DFT results

Crystal, Functional, Remark, Result
a-Si₂₆.₂Ca₁₀.₇O₆₃.₁, r²SCAN with HSE06's shift, a learned potential made the glass, calculated Tauc bandgap Eg 6.44 eV; n (λ = 633 nm) 1.567
"amorphous germanium-antimony-tellurium (8 at.% Ge, 39 at.% Sb and 53 at.% Te)", r²SCAN with HSE06's shift, "a learned potential made the glass; this method failed a lab check: Tauc gap, between like materials", calculated Tauc bandgap Eg 0.576 eV
a-Zn₁₄.₂Si₁₂.₈P₉.₅O₆₃.₅, r²SCAN with HSE06's shift, a learned potential made the glass, calculated Tauc bandgap Eg 5.36 eV; n (λ = 633 nm) 1.586
amorphous Ge37As28S30Te5, r²SCAN with HSE06's shift, "a learned potential made the glass; this method failed a lab check: Tauc gap, between like materials", calculated Tauc bandgap Eg 0.807 eV
amorphous Ti57Hf26Ta17 oxide, r²SCAN with HSE06's shift, a learned potential made the glass, calculated Tauc bandgap Eg 4.09 eV; n (λ = 633 nm) 2.291
a-Hf₁₉.₄Sr₁₃.₆Al₅.₈O₆₁.₂, r²SCAN with HSE06's shift, a learned potential made the glass, calculated Tauc bandgap Eg 5.54 eV; n (λ = 633 nm) 1.894
a-Hf₁₅.₁Al₁₀.₁Ta₈.₄O₆₆.₄, r²SCAN with HSE06's shift, a learned potential made the glass, calculated Tauc bandgap Eg 5.06 eV; n (λ = 633 nm) 2.001
a-Hf₁₆.₆Al₇.₃Ge₆.₆Zr₄.₁O₆₅.₅, r²SCAN with HSE06's shift, a learned potential made the glass, calculated Tauc bandgap Eg 5.36 eV; n (λ = 633 nm) 1.996
a-Si₃₃.₃B₂.₁O₅₄.₃N₁₀.₃, r²SCAN with HSE06's shift, a learned potential made the glass, calculated Tauc bandgap Eg 6.06 eV; n (λ = 633 nm) 1.551
a-Hf₂₂.₆Zr₈.₄Al₂.₇O₆₆.₂, r²SCAN with HSE06's shift, a learned potential made the glass, calculated Tauc bandgap Eg 5.19 eV; n (λ = 633 nm) 2.102
"amorphous indium-antimony-tellurium-selenium (20 at.% In, 38 at.% Sb, 27 at.% Te and 15 at.% Se)", r²SCAN with HSE06's shift, "a learned potential made the glass; this method failed a lab check: Tauc gap, between like materials", calculated Tauc bandgap Eg 0.290 eV
a-La₁₆.₆Si₁₂.₆Ti₆.₉O₆₃.₉, r²SCAN with HSE06's shift, a learned potential made the glass, calculated Tauc bandgap Eg 4.65 eV; n (λ = 633 nm) 1.919
a-Zr₁₈.₄Al₁₂.₅Ta₃.₈O₆₅.₂, r²SCAN with HSE06's shift, a learned potential made the glass, calculated Tauc bandgap Eg 5.11 eV; n (λ = 633 nm) 2.035
amorphous Hf71Al19Zr10 oxide, r²SCAN with HSE06's shift, a learned potential made the glass, calculated Tauc bandgap Eg 5.49 eV; n (λ = 633 nm) 2.040
a-Hf₂₄.₆Ta₆.₁Zr₁.₆O₆₇.₇, r²SCAN with HSE06's shift, a learned potential made the glass, calculated Tauc bandgap Eg 5.00 eV; n (λ = 633 nm) 2.108
a-Si₁₆.₅Al₁₃.₆Y₆.₆O₆₃.₃, r²SCAN with HSE06's shift, a learned potential made the glass, calculated Tauc bandgap Eg 6.53 eV; n (λ = 633 nm) 1.632
a-Si₃₀.₄Zr₈.₆O₂₇.₅N₃₃.₆, r²SCAN with HSE06's shift, a learned potential made the glass, calculated Tauc bandgap Eg 3.80 eV; n (λ = 633 nm) 1.958
a-Al₂₅.₆Si₁₃.₈O₄₉.₇N₁₀.₉, r²SCAN with HSE06's shift, a learned potential made the glass, calculated Tauc bandgap Eg 5.53 eV; n (λ = 633 nm) 1.706
amorphous Ta55Ti45 oxide, r²SCAN with HSE06's shift, a learned potential made the glass, calculated Tauc bandgap Eg 4.23 eV; n (λ = 633 nm) 2.253
a-B₁₈Al₁₂.₈Y₉.₂O₆₀, r²SCAN with HSE06's shift, a learned potential made the glass, calculated Tauc bandgap Eg 6.46 eV; n (λ = 633 nm) 1.684
a-In₁₅.₈Ge₈.₄Sn₈.₁W₂.₈O₆₅, r²SCAN with HSE06's shift, a learned potential made the glass, calculated Tauc bandgap Eg 2.93 eV; n (λ = 633 nm) 1.995
amorphous Hf90Y10 oxide, r²SCAN with HSE06's shift, a learned potential made the glass, calculated Tauc bandgap Eg 5.43 eV; n (λ = 633 nm) 2.098
a-Ta₁₇.₉Ga₈.₉Zn₇.₆O₆₅.₆, r²SCAN with HSE06's shift, a learned potential made the glass, calculated Tauc bandgap Eg 4.72 eV; n (λ = 633 nm) 2.026
"amorphous germanium-phosphorus-tellurium-selenium (24 at.% Ge, 14 at.% P, 33 at.% Te and 29 at.% Se)", r²SCAN with HSE06's shift, "a learned potential made the glass; this method failed a lab check: Tauc gap, between like materials", calculated Tauc bandgap Eg 0.990 eV
a-La₂₀.₂Si₁₅.₇Mg₄.₄O₄₆.₅N₁₃.₁, r²SCAN with HSE06's shift, a learned potential made the glass, calculated Tauc bandgap Eg 4.33 eV; n (λ = 633 nm) 1.973
amorphous Al39Si33Hf28 oxide, r²SCAN with HSE06's shift, a learned potential made the glass, calculated Tauc bandgap Eg 5.95 eV; n (λ = 633 nm) 1.713
"amorphous germanium-selenium-sulfur (25 at.% Ge, 61 at.% Se and 14 at.% S)", r²SCAN with HSE06's shift, "a learned potential made the glass; this method failed a lab check: Tauc gap, between like materials", calculated Tauc bandgap Eg 1.93 eV
"amorphous germanium-tellurium-selenium (11 at.% Ge, 23 at.% Te and 66 at.% Se)", r²SCAN with HSE06's shift, "a learned potential made the glass; this method failed a lab check: Tauc gap, between like materials", calculated Tauc bandgap Eg 1.09 eV
"amorphous arsenic-antimony-selenium-sulfur (30 at.% As, 20 at.% Sb, 24 at.% Se and 26 at.% S)", r²SCAN with HSE06's shift, "a learned potential made the glass; this method failed a lab check: Tauc gap, between like materials", calculated Tauc bandgap Eg 1.45 eV
amorphous Si64Ca24Al7Zn5 oxide, r²SCAN with HSE06's shift, a learned potential made the glass, calculated Tauc bandgap Eg 6.08 eV; n (λ = 633 nm) 1.572
"amorphous arsenic-antimony-tellurium (20 at.% As, 27 at.% Sb and 53 at.% Te)", r²SCAN with HSE06's shift, "a learned potential made the glass; this method failed a lab check: Tauc gap, between like materials", calculated Tauc bandgap Eg 0.658 eV
a-Si₃₀.₁Ca₇.₁O₅₄N₈.₈, r²SCAN with HSE06's shift, a learned potential made the glass, calculated Tauc bandgap Eg 5.78 eV; n (λ = 633 nm) 1.607